Simulation summary

The Te primary knock-on atom (PKA) in antimony telluride (tetradymite-type host, struck atom bonded to 6 Sb, 140-atom supercell, 0 K, lattice from r2SCAN+rVV10, kick about 3° from [0001], 48° from a neighbour bond, straight-line path 2.4 Å from the Sb atom 2.1 Å ahead, one MD trajectory after a 10.9 eV recoil) was studied in r2SCAN molecular dynamics, where its PKA displacement at t = 7.97 fs equals 0.32 Å, its PKA displacement at t = 10.77 fs equals 0.43 Å, its PKA displacement at t = 16.46 fs equals 0.66 Å, its PKA displacement at t = 25.35 fs equals 0.99 Å, its PKA displacement at t = 35.04 fs equals 1.32 Å and its PKA displacement at t = 54.29 fs equals 1.87 Å.

the reaction chd* → cyclo[CH2CHCHCHCHCH]* + H* on Ir(111) precovered with 3.1 acac per nm² (1.61 nm² cell, acac: acetylacetonate, chd: 1,3-cyclohexadiene) was studied in harmonic transition-state theory on rev-vdW-DF2 (remark: this method missed its lab check on clean surfaces' barriers; the layer has a lower arrangement that the search missed; the layer rearranges into a higher form than its reference, and a lower one may exist; the search may have missed a lower arrangement of the layer; may be too fast, as any rise to the separated fragments isn't counted), where its decadic logarithm of the forward rate coefficient in s⁻¹ at 200 °C equals 1.2, its decadic logarithm of the forward rate coefficient in s⁻¹ at 300 °C equals 2.7, its decadic logarithm of the forward rate coefficient in s⁻¹ at 400 °C equals 3.7 and its base-10 logarithm of the reaction probability per incident gas molecule at 300 °C, if not blocked by the layer equals -10.1.

Within LAK on r2SCAN geometries, a Ga atom (bonded to 4 O; 3.23 Å from the defect) at an O vacancy with one H 3.8 Å away (charge -1; as H on metal; the missing O was bonded to 1 In, 1 Ga and 2 Zn; the metals nearest to the vacant site are Zn at 1.6 Å, In at 1.6 Å, Zn at 2.1 Å, Zn at 2.4 Å and Ga at 2.9 Å) in amorphous In-Ga-Zn oxide (In:Ga:Zn = 1:1:4) (remark: such values missed their lab check; a learned potential made the glass; it may ionize in a larger cell; metals trap two of the electrons, and in HSE06 such forms are almost never as stable as charge +1) is found to have a ⁷¹Ga C_Q of -7.7 MHz.

An O atom (bonded to 2 In and 1 Ga; 2.60 Å from the defect) at interstitial H (charge -1; as H on metal; nearest metals In at 1.9 Å, In at 2.3 Å, Ga at 3.0 Å, Ga at 3.1 Å and In at 3.2 Å) in In-Ga-O in the amorphous phase (In:Ga at. ratio 2:1) was studied in HSE06 on r2SCAN geometries (remark: such values missed their lab check; a learned potential made the glass; usually not the lowest form at this charge), where its C_Q(¹⁷O) equals 4.33 MHz.